Within r²SCAN ΔSCF on r²SCAN+rVV10 geometries, a surface Si atom (bonded to 3 Si, and to B of the adsorbate; level with the adsorbate-free surface's top heavy atom) beside the adsorbed product of the step Si-H* + B2H6 → Si-B2H5* + H2 on H–Si(100)(2×1) with one Si–H bond per dimer atom (coverage = 0.85/nm2) (remark: its lab check passed, but had no case like this; the product may have lower forms) is found to have a core-level Si 2p3/2 binding energy (from the vacuum level of the adsorbate-free surface, calibrated to one measured line) of 103.87 eV, a core-level Si 2p3/2 binding-energy shift (relative to the substrate's own line) of 0.02 eV, an initial-state part of the Si 2p3/2 shift (relative to the substrate's own line) of -0.19 eV and a final-state (screening) part of the Si 2p3/2 shift (relative to the substrate's own line) of 0.21 eV.
A Si atom (in ClSi; bonded to Cl, and to 2 Ru and Al of the surface) of reacted SiCl2 (split into ClSi (on Al and Ru) and Cl (on Al and Ru)) on clean RuAl(110) (coverage = 1.00/nm2) was studied in r²SCAN ΔSCF on r²SCAN+rVV10 geometries (remark: its lab check passed, but had no case like this; other products may be lower), where its core-level Si 2p3/2 binding energy (from the Fermi level, calibrated to one measured line) equals 99.63 eV.
A Si atom (bonded to 2 Cl, and to O of the surface) of intact adsorbed SiCl2 on non-crystalline Al2O3 carrying 7.2 OH per nm² of surface (coverage = 0.90/nm2) was studied in PBEsol ΔSCF on r²SCAN+rVV10 geometries (remark: its lab check passed, but had no case like this; one small patch, and a learned potential made the glass; the surface is metastable, as it has a lower form; at best metastable, as a reacted form is lower; a bond of the surface opens), where its core-level Si 2p3/2 binding energy (from the vacuum level of the adsorbate-free surface, calibrated to one measured line) equals 106.59 eV.
A Si atom (in H8NSi3; bonded to 3 H and N; Si-N 1.72 Å) of reacted trisilylamine (split into H8NSi3 (on Ge) and H (on Ge)) on bare Ge(100), with buckled dimers (p(2×2)) (coverage 0.78 per nm²) was studied in r²SCAN ΔSCF on r²SCAN+rVV10 geometries (remark: its lab check passed, but had no case like this; other products may be lower), where its core-level Si 2p3/2 binding energy (from the vacuum level of the adsorbate-free surface, calibrated to one measured line) equals 106.19 eV.